Calculated properties

Within SevenNet-0 (machine-learned potential), ordered Hg0.5Zn0.5O (space group R-3m) (-2.4% biaxial strain in the (10-10) plane) (remark: doubtful: a label or description may not fit the structure that was computed) is found to have a volume of 14 Å³ per atom.
Within MACE-MPA-0 (machine-learned potential), Ta2NiAs (space group P21/m) (+2% biaxial strain in the (100) plane) is found to have an energy relative to the unstrained cell of 13.69 meV/atom and a mean in-plane stress, positive in tension of 7.050 GPa.